Within r2SCAN+rVV10 and r2SCAN, RbLaS2 (R-3m) is found to have a frequency of the strongest IR mode of 168 cm-1, a highest infrared intensity among the vibrational modes of 1202 km/mol, a total infrared intensity of 1482 km/mol and an ω_LO,max of 286 cm-1. 1T-ZrS2 (P-3m1) was studied in r2SCAN+rVV10 and r2SCAN, where its frequency of the strongest IR mode equals 163 cm-1, its highest infrared intensity among the vibrational modes equals 2357 km/mol, its total infrared intensity equals 2459 km/mol and its ω_LO,max equals 350 cm-1. NaCa3RuO6 (R-3c, no. 167) was studied in r2SCAN and HSE06, where its frequency of the strongest IR mode equals 494 cm-1, its highest infrared intensity among the vibrational modes equals 1649 km/mol, its total infrared intensity equals 9935 km/mol and its ω_LO,max equals 699 cm-1. Within r2SCAN+rVV10 and r2SCAN, ZnInGaTeSe3 (P1, no. 1) is found to have a frequency of the strongest IR mode of 203 cm-1, a highest infrared intensity among the vibrational modes of 280 km/mol, a total infrared intensity of 1249 km/mol and an ω_LO,max of 256 cm-1. Ba2Ca2BiSbSe (I4mm, no. 107) was studied in r2SCAN+rVV10 and r2SCAN, where its frequency of the strongest IR mode equals 71 cm-1, its highest infrared intensity among the vibrational modes equals 622 km/mol, its total infrared intensity equals 1920 km/mol and its ω_LO,max equals 349 cm-1. NaInS2 (R-3m) was studied in r2SCAN, where its frequency of the strongest IR mode equals 184 cm-1, its highest infrared intensity among the vibrational modes equals 1130 km/mol, its total infrared intensity equals 1474 km/mol and its ω_LO,max equals 316 cm-1. orthorhombic thallium(I) bromide was studied in r2SCAN+rVV10 and r2SCAN, where its frequency of the strongest IR mode equals 59 cm-1, its highest infrared intensity among the vibrational modes equals 81.0 km/mol, its total infrared intensity equals 212 km/mol and its ω_LO,max equals 121 cm-1. In the lab, TlBr (Pm-3m) shows a zone-centre LO phonon of 101 cm⁻¹ (infrared reflectivity oscillator fit). SrMgP3O2N5 (P21/c, no. 14) was studied in r2SCAN, where its frequency of the strongest IR mode equals 1046 cm-1, its highest infrared intensity among the vibrational modes equals 2704 km/mol, its total infrared intensity equals 13250 km/mol and its ω_LO,max equals 1234 cm-1. BaPO3F (P21/c) was studied in r2SCAN, where its frequency of the strongest IR mode equals 1126 cm-1, its highest infrared intensity among the vibrational modes equals 731 km/mol, its total infrared intensity equals 2862 km/mol and its ω_LO,max equals 1220 cm-1. BaGeRuO6 (P312, no. 149) was studied in r2SCAN and HSE06, where its frequency of the strongest IR mode equals 477 cm-1, its highest infrared intensity among the vibrational modes equals 2744 km/mol, its total infrared intensity equals 7769 km/mol and its ω_LO,max equals 718 cm-1. Within r2SCAN, Mg2GaSbN4 (Pmn21, no. 31) is found to have a frequency of the strongest IR mode of 515 cm-1, a highest infrared intensity among the vibrational modes of 1250 km/mol, a total infrared intensity of 6770 km/mol and an ω_LO,max of 762 cm-1. V(CO3)2 (vanadium(IV) carbonate) (P21/c, no. 14) was studied in r2SCAN+U and HSE06, where its frequency of the strongest IR mode equals 1295 cm-1, its highest infrared intensity among the vibrational modes equals 5070 km/mol, its total infrared intensity equals 18225 km/mol and its ω_LO,max equals 1664 cm-1.